Crystal  Space group  System  Theory  Remark  Result
SrAg5  F-43m, #216  in the LaAg5 lattice  HISS+SOC  -  DOS near EF (about ±0.2 eV) 0.399 states/eV per atom
MgCd2S2Se  Imm2, #44  -  vdW-DF2  -  volume per atom 27.8 Å^3/atom
Zr6CN5  P-3m1  -  HSE06  without LO-TO splitting  highest-frequency Γ mode without LO–TO splitting 605 cm⁻¹
Sc2RhPd  P4/mmm  -  HSE06  without LO-TO splitting  highest-frequency Γ mode without LO–TO splitting 303 cm⁻¹
HfZrV2Ge2  I4mm  -  PET-OMAD-S (machine-learned potential)  -  ΔEf -0.70 eV/atom
Ti2AlN  P63/mmc  -0.5% biaxial strain in the (0001) plane  MS-B86bl  -  volume per atom 13.1 Å^3/atom
Mg2Y2AgAu3  I4mm, #107  -  HSE06  -  DOS near EF (about ±0.2 eV) 0.468 states/eV per atom
InGa2BP4  Cm, #8  -  r²SCAN+D3(BJ)-ATM+SOC  -  volume per atom 19.0 Å^3/atom
Si3Ge7  R3m, #160  under biaxial strain of -2% in the (0001) plane  PBEsol  -  volume per atom 21.2 Å^3/atom
HfTe  P-6m2  at 8 GPa  LDA  -  volume per atom 20.9 Å^3/atom
AlBN2  R3m, #160  under an applied pressure of 6 GPa  LDA  -  volume per atom 7.8 Å^3/atom
SrSnPbTe3  Imm2, #44  -  r²SCAN+SOC  -  directional harmonic mean hole mass ⟨1/mh*⟩⁻¹ 0.174 m_e
Hg5Se4Te  R3m, #160  [0001] axis strained uniaxially by -2.4%  Stillinger-Weber (force field)  -  lowest optical phonon frequency at Γ (imaginary shown as negative) 24.32 cm⁻¹
Ta4W2Ru3  P-3m1  -  WC  -  DOS near EF (about ±0.2 eV) 0.943 states/eV per atom
K2Na2MgZn3P4  Fmm2, #42  [100] axis strained uniaxially by +1%  r2SCAN  -  lowest optical phonon frequency at Γ (imaginary shown as negative) 94.56 cm⁻¹
AsBi2P3  Cm  -  HSE06+D3(BJ)  -  ΔEf 0.15 eV/atom
CuSiP2  P-4m2, #115  -  r2SCAN  -  DOS near EF (about ±0.2 eV) 0.335 states/eV per atom; average Fermi velocity 4.976 10⁵ m/s; intraband plasma frequency ωp (isotropic average) 3.793 eV; ħω_p,ab 4.254 eV; intraband plasma energy for polarisation parallel to the c axis 2.640 eV; mean ρ0 × λ over crystal directions 19.27 10⁻¹⁶ Ω m²
CaZrZnGa  F-43m, #216  -  MACE-MPA-0 (machine-learned potential)  -  polycrystalline longitudinal sound velocity 4.376 km/s; polycrystalline transverse sound velocity 2.429 km/s; elastic Debye temperature θD 294.2 K
BeZn2S3  P3m1  at 1 GPa  r2SCAN  -  lowest optical phonon frequency at Γ (imaginary shown as negative) 67.39 cm⁻¹; mean high-frequency relative permittivity 5.267; orientationally averaged refractive index in the long-wavelength limit 2.295; Δn (ne − no) 0.022
Hf2AgIn  P4/mmm, #123  -  rSCAN  -  DOS near EF (about ±0.2 eV) 0.722 states/eV per atom; average Fermi velocity 4.088 10⁵ m/s
InAlAsSb  Pmm2, #25  under biaxial strain of -3.6% in the (100) plane  GW (G0W0@HSE06)  -  theoretical minimum direct band gap 1.177 eV
HfZrSi2O8  I-4, #82  -  optPBE-vdW  -  theoretical minimum direct band gap 4.437 eV
MnSc2S2Se2  P1, #1  -  r2SCAN  -  lowest optical phonon frequency at Γ (imaginary shown as negative) 71.47 cm⁻¹
In2Ga3As4Sb  R3m, #160  under biaxial strain of -2% in the (0001) plane  PBEsol  -  lowest optical phonon frequency at Γ (imaginary shown as negative) 25.19 cm⁻¹
GaAlS2Se  Cm, #8  -  PBEsol  -  effective mass of electrons 0.22 m_e
Mg3Mn3Se4Te2  P3m1  -  HSE06  not the ground state  lattice parameter a 4.316 angstrom; c-axis lattice parameter 21.20 angstrom; density ρ 3.926 g/cm³; ⟨dNN⟩ 2.602 angstrom; min. Se–1NN distance 2.557 angstrom; longest Se bond length in the first coordination shell 2.614 angstrom
MgAg2SnS4  I-4, #82  -  PET-OMAD-S (machine-learned potential)  -  c44 22.35 GPa; ν (Hill average) 0.371; polycrystalline longitudinal sound velocity 4.254 km/s; polycrystalline transverse sound velocity 1.929 km/s; elastic Debye temperature θD 227.0 K
TiCr3  Immm, #71  -  TM  -  volume per atom 12.3 Å^3/atom
SrAuP  P-6m2, #187  -  SevenNet-l3i5 (machine-learned potential)  -  ΔEf -0.91 eV/atom
ScGaAlN3  Imm2, #44  [010] axis strained uniaxially by -1.5%  revPBE0  -  theoretical minimum direct band gap 4.108 eV
BaSrGa2Si2  P4mm, #99  -  r²SCAN+SOC  -  volume per atom 26.5 Å^3/atom
Cu2InAlOSe3  P1  -  PBEsol+D3(BJ)  doubtful: it includes the strain energy of another functional's geometry  ΔEf -0.61 eV/atom